Computed values

Formula  Symmetry  System  Method  Remark  Result
a-InGaZnO4 obtained at a quenching rate of 270 K ps⁻¹  -  O atom (bonded to 1 Ga and 2 Zn; 2.70 Å from the defect) at an O vacancy (charge +2; the missing O was bonded to 1 In, 1 Ga and 1 Zn; nearest metals Zn at 2.0 Å, In at 2.3 Å, Ga at 2.5 Å, Zn at 3.1 Å and In at 3.3 Å)  r2SCAN  not checked against measurements; a learned potential made the glass; without the cell's charged background, about 0.2 eV higher per unit of positive charge; with the core hole its sign may differ  initial-state O 1s binding-energy shift (relative to its element's mean in the defect-free film) -0.16 eV; initial-state O 1s binding-energy shift (relative to the same atom without the defect) 0.25 eV
amorphous In-Ga-Zn-O (In:Ga:Zn = 3:2:1)  -  O atom (bonded to 1 In, 1 Ga and 1 Zn; 2.73 Å from the defect) at an O vacancy holding two H (charge 0; as two H on metals; the missing O was bonded to 2 In and 1 Zn; nearest metals In at 2.0 Å, Zn at 2.3 Å, In at 2.4 Å, Ga at 2.8 Å and Ga at 3.4 Å)  HSE06 on r²SCAN geometries  such values missed their lab check; a learned potential made the glass  quadrupole coupling C_Q of ¹⁷O -3.93 MHz
Pd6 cluster on Cu(100)  -  most stable configuration found, no reaction with the surface  r²SCAN+rVV10  this method missed its lab check; a larger cell may hold a lower, longer shape; this method wrongly makes the bulk metal magnetic  energy per atom relative to the bulk metal 0.14 eV
aluminum nitride  -  substitutional C on the Al site (C_Al), neutral charge state, 1 unpaired electron, off-center C, directionally averaged  HSE06 (partly with r²SCAN force constants) + T-matrix and Boltzmann transport  the same calculation in r2SCAN missed its lab check; leaves out scattering by the defect's spin or reorientation  lattice thermal conductivity at 300 K (1e17 defects/cm³) 340 W/(m K); lattice thermal conductivity at 300 K (1e18 defects/cm³) 336 W/(m K); lattice thermal conductivity at 300 K (1e19 defects/cm³) 308 W/(m K); lattice thermal conductivity at 300 K (1e20 defects/cm³) 195 W/(m K); lattice thermal conductivity at 300 K (1e21 defects/cm³) 76.4 W/(m K)
gas-phase H-loss channel [SiHCl2]⁺ → [SiCl2]⁺ + H  -  -  ωB97M-V//ωB97X-D3(BJ)  not checked against measurements  dissociation energy at 0 K 3.78 eV
dried non-crystalline SiO2 with strained, surface-exposed Si and free OH at an areal density of 1.4 nm⁻²  -  C atom (in C2H3O2; bonded to 2 O and C) of reacted acetic acid (split into C2H3O2 (on Si) and H (on O)), adsorption density 0.69 nm⁻²  HSE06 ΔSCF on r²SCAN+rVV10 geometries  its lab check passed, but had no case like this; one small patch, and a learned potential made the glass; the surface is metastable, as it has a lower form; other products may be lower; less sure, as electrons probably drifted into a level that the hole pulls down  core-level C 1s binding energy (from the vacuum level of the adsorbate-free surface, calibrated to one measured line) 295.45 eV
atomic Cl adsorbed on hydroxylated α-Al2O3(1-102), with 4.1 terminal OH and 4.1 bridging OH per nm²  -  0.82/nm² coverage  r²SCAN+rVV10  not checked against measurements  adsorption energy (negative if bound) -1.43 eV; adsorption energy (against half a free Cl2 molecule) -0.12 eV
B2GaRh5Sc2  P4/mbm  structure optimized with r2SCAN  LAK + Boltzmann transport with a constant mean free path  the same calculation in r2SCAN missed its lab check; so anisotropic that a polycrystal's value can lie far from the mean  ordinary weak-field Hall coefficient at 295 K (negative if electron-like) (field along a) 13.7 ×10⁻¹⁰ m³/C; ordinary weak-field Hall coefficient at 295 K (negative if electron-like) (field along c) 11.2 ×10⁻¹⁰ m³/C; ordinary weak-field Hall coefficient at 295 K (negative if electron-like) (averaged over directions) 12.9 ×10⁻¹⁰ m³/C
acid dissociation [Zr(OH)2(H2O)6]²⁺ ⇌ [Zr(OH)3(H2O)3]⁺ + 2 H2O + H⁺ in water  -  -  r²SCAN-D4/SMD//B3LYP-D4 with 12 explicit outer waters  the same calculation in ωB97M-V/SMD missed its lab check; the method's mean absolute error on like measurements is 2.6 log units  pKa at 25 °C 0.8
the gas-phase dissociation Zr(SiMe3)Cl3⁻ → Zr(SiMe3)Cl2 + Cl⁻  -  -  ωB97M-V//ωB97X-D3(BJ)  not checked against measurements  dissociation energy at 0 K 3.28 eV
Cl at the Σ5 (001) twist grain boundary in bcc Mo  -  most stable interstitial site, one solute atom per 0.99 nm²  r2SCAN  this method missed its lab check  segregation energy from a substitutional site in bulk Mo (negative if bound) -2.18 eV
amorphous In-Ga-Zn-O (In:Ga:Zn = 1:3:2)  -  Ga atom (bonded to 4 O at 1.87 to 1.96 Å), sample 2, generated by quenching, no defect introduced  LAK on r²SCAN geometries  such values missed their lab check; a learned potential made the glass; the sign means little, as η is near 1  quadrupole coupling C_Q of ⁷¹Ga -16.5 MHz
one N2 molecule on free-standing monolayer h-BN with a six-atom hole (one ring) whose 6 rim atoms each carry one H  -  -  transition-state theory on HSE06-D3(BJ) on r²SCAN+rVV10 geometries  not checked against measurements; rough, by a factor of ten or more; no tunnelling  log10 of the rate of crossing the barrier through the sheet in s⁻¹ (per opening, from the gas at 1 bar, 25 °C) -23.0; log10 of the rate of crossing the barrier through the sheet in s⁻¹ (per opening, from the gas at 1 bar, 400 °C) -7.0
hydroxylated ZrO2(-111) in the monoclinic phase, with 4.5 bridging OH/nm²  -  reaction Hacac → acac* + H* (by O-H scission; Hacac = acetylacetone (enol)), 1.33 nm² slab cell, gas phase at 10 Pa  transition-state theory on optB88-vdW//r²SCAN+rVV10  r2SCAN+rVV10 missed its lab check on sticking probabilities; a lower path may exist; the product can fall back, so it assumes a further step that takes 1 s  log10 of the net rate per site in s⁻¹, ignoring competing reactions (150 °C) 3.4; log10 of the net rate per site in s⁻¹, ignoring competing reactions (250 °C) 0.1; log10 of the net rate per site in s⁻¹, ignoring competing reactions (350 °C) -2.2; log10 of the net rate per site in s⁻¹, ignoring competing reactions (450 °C) -3.9
phi-AgIn2  -  -  HSE06  not checked against measurements  product ρλ of resistivity and mean free path (constant mean free path, along a) 9.43 ×10⁻¹⁶ Ω m²; product ρλ of resistivity and mean free path (constant mean free path, along c) 9.44 ×10⁻¹⁶ Ω m²; product ρλ of resistivity and mean free path (constant mean free path, averaged over directions) 9.43 ×10⁻¹⁶ Ω m²
atomic W adsorbate/tetragonal WSi2(112) (Si-terminated)  -  -  optB88-vdW//rev-vdW-DF2  the same calculation in rev-vdW-DF2 missed its lab check  formation energy (against W(s)) 1.44 eV
gaseous TaCl(OH)⁻  -  anion of: chloro(hydroxo)tantalum  ωB97M-V//ωB97X-D3(BJ)  a ground state's spin is unsure  ground-state spin multiplicity 3
gaseous AsH2Cl  -  name: chloroarsine  ωB97M-V//ωB97X-D3(BJ)  -  change in the cation's energy on relaxing from the neutral's geometry -0.46 eV
Si–C bond cleavage in the SiC or SiCO cluster model Si(OH)3-C(SiH3)3 by F⁻ in aqueous solution  -  extra explicit waters: 3, etchant: 1 M, mechanism: associative, path: alternative to the lowest found  r²SCAN-D4/SMD//B3LYP-D4  this method missed its lab check  Gibbs energy barrier at 25 °C (largest rise from the reactants or any minimum reached first) 73.4 kJ/mol
the reaction Al(EtCp)I2* → Al(EtCp)I* + I* on Al/Co-terminated CoAl(110)  -  -  rev-vdW-DF2  the barrier may be far too high, as the path may not begin at the reactant's lowest pose  Al-I distance in the transition state (breaking bond) 3.52 Å; magnitude of the transition state's imaginary frequency (rigid slab) 27 cm-1; net Bader charge on the adsorbate in the transition state -0.70 e; zero-point correction to the forward barrier -0.01 eV
[WO2(OH)2(H2O)2](aq) + C2H4O3 ⇌ [WO(C2H2O3)(OH)2(H2O)](aq) + 2 H2O  -  ligand, in any protonation state: glycolate  PBE0-D3(BJ)/SMD//B3LYP-D4 with no outer waters  not checked against measurements, and ωB97M-V/SMD's mean absolute error on binding constants is 8.1 log units  log10 of the equilibrium constant at 25 °C 5.1
reactant complex of the gas-phase abstraction Ir(EtCp)(chd) + OH → Ir(cyclo[CH2CHCHCHCHCH])(EtCp) + H2O  -  doublet; chd: 1,3-cyclohexadiene  ωB97M-V//ωB97X-D3(BJ)  not checked against measurements  enthalpy at 298 K relative to the separated reactants -117.8 kJ/mol
a-GaZnO (Ga:Zn = 2:1)  -  Ga atom (bonded to 4 O; 3.55 Å from the defect) at an O vacancy holding one H (charge -1; as H on metal; the missing O was bonded to 3 Ga; nearest metals Ga at 1.9 Å, Ga at 1.9 Å, Ga at 2.3 Å, Zn at 3.2 Å and Ga at 3.3 Å)  r2SCAN  such values missed their lab check; a learned potential made the glass; metals trap two of the electrons, and in HSE06 such forms are almost never as stable as charge +1  quadrupole coupling C_Q of ⁷¹Ga 21.9 MHz; field-gradient asymmetry η 0.28
otherwise hydrogen-covered silicon (110) surface  -  reaction Si2H6(g) → Si2H5* + H* (dissociative adsorption) at two top atoms that surface each other across a trough (bare Si and bare Si), lateral cell area of 1.25 nm²  transition-state theory on RPBE//r²SCAN+rVV10  r2SCAN+rVV10 missed its lab check on barriers; a barrierless path may exist  log10 of the rate of crossing the barrier in s⁻¹ (from the gas at 1 Torr, per free site, 400 °C) -0.9; log10 of the rate of crossing the barrier in s⁻¹ (from the gas at 1 Torr, per free site, 600 °C) 0.0; log10 of the rate of crossing the barrier in s⁻¹ (from the gas at 1 Torr, per free site, 800 °C) 0.6; log10 of the rate of crossing the barrier in s⁻¹ (from the gas at 1 Torr, per free site, 1000 °C) 1.0